Simulation summary

According to HSE06, In3PAsSb [Imm2] has a theoretical smallest direct gap of 0.499 eV.
According to PBE0@PBE, ordered Ge0.375Si0.625 [Cm] (+0.75% strain applied along the [100] axis) has a theoretical smallest direct gap of 1.996 eV.
At the HSE06@PBE level, GeC3O8 [C2] (+4.5% biaxial strain in the (001) plane) shows a theoretical smallest direct gap of 6.428 eV.
According to PBE0@PBE, Zn6TeS2Se3 [C2] has a theoretical smallest direct gap of 3.105 eV.
At the PBEsol level, Sc2In3Al2N7 [R3m] (+0.5% uniaxial strain along [0001]) shows a theoretical smallest direct gap of 1.941 eV.
According to LDA, In3GaO6 [R3] has a theoretical smallest direct gap of 1.145 eV.
According to AM05, CuInW2O8 (copper indium tungsten oxide) [C2/c] (+1% equibiaxial strain in (001), other strain components zero) has a theoretical smallest direct gap of 0.725 eV.
At the GW (G0W0@PBE) level, CaFBr [P4/nmm] (keeping the CaFCl lattice) shows a theoretical smallest direct gap of 7.452 eV.